DFT results

Formula & Space group & System & Functional & E$_{vac}$ − E$_F$ [eV] \\
\hline
CN$_2$Nb$_2$Ti & Imm2 & (010) facet, 8.7 Å thick & DFT-PBEsol & 3.12 \\